Computed values

We ran MACE-MPA-0 (machine-learned potential) on Ba₂TiSnO₆ (space group P4/mmm) (-1% biaxial strain in the (001) plane) and found that its energy relative to the unstrained structure is 2.530 meV atom⁻¹ and its mean in-plane stress σ∥ (positive = tensile) is -3.004 GPa. When LaYNb₂O₈ (space group C2) (-1.5% uniaxial strain along [010], other dimensions held) is calculated with PBE, the energy relative to the unstrained structure is 1.689 meV atom⁻¹ and the σ_uniaxial (tensile > 0) is -2.698 GPa. We ran PET-OMat-S (machine-learned potential) on AlAsO₄ (space group P3₁21) (+3% biaxial strain in the (0001) plane) and found that its energy relative to the unstrained structure is 4.743 meV atom⁻¹ and its mean in-plane stress σ∥ (positive = tensile) is 1.683 GPa. When Cd₄Te₃Se (space group P4̄3m) (+1.5% biaxial strain in the (111) plane) is calculated with Stillinger-Weber (force field), the energy relative to the unstrained structure is 3.893 meV atom⁻¹ and the mean in-plane stress σ∥ (positive = tensile) is 1.265 GPa. When AgY2Ge2 (space group P4/mbm) (-1% biaxial strain in the (100) plane) is calculated with PBEsol, the energy relative to the unstrained structure is 1.984 meV atom⁻¹ and the mean in-plane stress σ∥ (positive = tensile) is -1.469 GPa. When SnSi₄C₅ (space group P3m1) (+1% uniaxial strain along [0001]) is calculated with MACE-MPA-0 (machine-learned potential), the energy relative to the unstrained structure is 1.502 meV atom⁻¹ and the σ_uniaxial (tensile > 0) is 4.091 GPa. When CdMgS₂ (space group R3m) (+1.5% biaxial strain in the (0001) plane) is calculated with PBE+D4, the energy relative to the unstrained structure is 3.007 meV atom⁻¹ and the mean in-plane stress σ∥ (positive = tensile) is 1.468 GPa. When antifluorite Na₂Te (+0.8% uniaxial strain along [111]) is calculated with MACE-MPA-0+D3(BJ) (machine-learned potential), the energy relative to the unstrained structure is 0.202 meV atom⁻¹ and the σ_uniaxial (tensile > 0) is 0.262 GPa. We ran PET-MAD-S 1.6 (machine-learned potential) on Zr₃NbN₄ (space group Cmmm) (+2.25% shear strain between [001] and [010]) and found that its energy relative to the unstrained structure is 1.389 meV atom⁻¹ and its stress in shear is 1.662 GPa. When In₂Ga₅AlN₈ (space group Cm) (+4.5% biaxial strain in the (100) plane, other dimensions held) is calculated with PET-OMat-S+D3(BJ) (machine-learned potential), the energy relative to the unstrained structure is 55.65 meV atom⁻¹ and the mean in-plane stress σ∥ (positive = tensile) is 14.48 GPa. We ran SevenNet-0 (machine-learned potential) on a sheet of InSe (+1.6% uniaxial strain in its plane, at right angles to a shortest lattice vector, other dimensions held) and found that its energy relative to the unstrained structure is 1.147 meV atom⁻¹ and its uniaxial stress as force per unit width (positive for tension) is 0.651 N/m. We ran PBEsol on Ca₂AgSn (space group Amm2) (+2.4% biaxial strain in the (100) plane) and found that its energy relative to the unstrained structure is 5.923 meV atom⁻¹ and its mean in-plane stress σ∥ (positive = tensile) is 1.576 GPa. When Co3Pd4Ni3 (space group Cm) (-1.6% uniaxial strain along [100]) is calculated with EAM (force field), the energy relative to the unstrained structure is 0.841 meV atom⁻¹ and the σ_uniaxial (tensile > 0) is -1.279 GPa. When MoSeTe (space group P3̄m1) (+3% biaxial strain in the (0001) plane) is calculated with PET-OMAD-S+D3(BJ) (machine-learned potential), the energy relative to the unstrained structure is 21.27 meV atom⁻¹ and the mean in-plane stress σ∥ (positive = tensile) is 5.526 GPa. When theta-Al₂O₃ (space group C2/m) (-2% biaxial strain in the (001) plane) is calculated with rigid-ion Morse (force field), the energy relative to the unstrained structure is 6.329 meV atom⁻¹ and the mean in-plane stress σ∥ (positive = tensile) is -5.158 GPa. When MgCdZn₄O₆ (space group P2/m) (+1.6% biaxial strain in the (001) plane) is calculated with PBEsol, the energy relative to the unstrained structure is 4.560 meV atom⁻¹ and the mean in-plane stress σ∥ (positive = tensile) is 4.569 GPa. When Mg₂SSe (space group P4̄m2) (-0.8% uniaxial strain along [001]) is calculated with PBEsol, the energy relative to the unstrained structure is 0.120 meV atom⁻¹ and the σ_uniaxial (tensile > 0) is -0.190 GPa. When Y3BiO4Se2 (space group Amm2) (+1% biaxial strain in the (010) plane) is calculated with LDA, the energy relative to the unstrained structure is 1.984 meV atom⁻¹ and the mean in-plane stress σ∥ (positive = tensile) is 1.843 GPa. We ran PET-MAD-S 1.6 (machine-learned potential) on C54 TiGe₂ (+3.6% shear strain between [010] and [001]) and found that its energy relative to the unstrained structure is 4.633 meV atom⁻¹ and its stress in shear is 2.642 GPa. We ran LDA on rutile GeO₂ (space group P4₂/mnm) (+0.8% uniaxial strain along [100]) and found that its energy relative to the unstrained structure is 0.281 meV atom⁻¹ and its σ_uniaxial (tensile > 0) is 1.280 GPa. When wurtzite MgTe (space group P63mc) (+2.4% biaxial strain in the (0001) plane, other dimensions held) is calculated with PBE, the energy relative to the unstrained structure is 8.756 meV atom⁻¹ and the mean in-plane stress σ∥ (positive = tensile) is 1.733 GPa. We ran EAM (force field) on Ni3Al5 (space group P4/mmm) (+1% biaxial strain in the (001) plane) (remark: doubtful: it relaxed to a cell whose proportions differ from the given one's by over 8%) and found that its energy relative to the unstrained structure is 0.592 meV atom⁻¹ and its mean in-plane stress σ∥ (positive = tensile) is 0.703 GPa. When InGa₂As₃ (space group Imm2) (+0.5% biaxial strain in the (010) plane) is calculated with MACE-MPA-0 (machine-learned potential), the energy relative to the unstrained structure is 0.439 meV atom⁻¹ and the mean in-plane stress σ∥ (positive = tensile) is 0.551 GPa. When Zr₃Ge₃N₈ (space group R3) (+2.4% biaxial strain in the (0001) plane, other dimensions held) is calculated with SevenNet-l3i5 (machine-learned potential) (remark: doubtful: it relaxed to a cell whose proportions differ from the given one's by over 8%), the energy relative to the unstrained structure is 11.19 meV atom⁻¹ and the mean in-plane stress σ∥ (positive = tensile) is 5.129 GPa. When MgNiO₂ (space group R3̄m) (+2.4% biaxial strain in the (0001) plane) is calculated with MACE-MPA-0 (machine-learned potential), the energy relative to the unstrained structure is 12.68 meV atom⁻¹ and the mean in-plane stress σ∥ (positive = tensile) is 8.533 GPa. We ran PET-OMAD-S (machine-learned potential) on TaNbO₅ (space group P2₁/m) (+2.25% shear strain between [001] and [010]) and found that its energy relative to the unstrained structure is 0.402 meV atom⁻¹ and its stress in shear is 0.395 GPa. When Al4PAs3 (space group Amm2) (+5.4% shear strain between [001] and [010]) is calculated with GFN1-xTB (tight binding), the energy relative to the unstrained structure is 8.065 meV atom⁻¹ and the stress in shear is 2.219 GPa. We ran PET-MAD-S 1.6 (machine-learned potential) on a sheet of NbSe₂ (+2.4% biaxial strain in its plane) and found that its energy relative to the unstrained structure is 11.86 meV atom⁻¹ and its avg. in-plane σ2D (tension > 0) is 2.191 N/m. We ran Stillinger-Weber (force field) on zinc-blende CdTe (space group F-43m) (-1% biaxial strain in the (110) plane) and found that its energy relative to the unstrained structure is 1.198 meV atom⁻¹ and its mean in-plane stress σ∥ (positive = tensile) is -0.559 GPa. When hexagonal NiS (-1% uniaxial strain along [1-100]) is calculated with SevenNet-l3i5 (machine-learned potential), the energy relative to the unstrained structure is 0.199 meV atom⁻¹ and the σ_uniaxial (tensile > 0) is -0.493 GPa. When In₃GaSe₃S (space group P3m1) (-1.2% biaxial strain in the (0001) plane) is calculated with vdW-DF-cx, the energy relative to the unstrained structure is 1.832 meV atom⁻¹ and the mean in-plane stress σ∥ (positive = tensile) is -1.031 GPa. We ran PBE on Ba2YNbO6 (space group Fm-3m) (+1% biaxial strain in the (111) plane, other dimensions held) and found that its energy relative to the unstrained structure is 2.917 meV atom⁻¹ and its mean in-plane stress σ∥ (positive = tensile) is 2.975 GPa.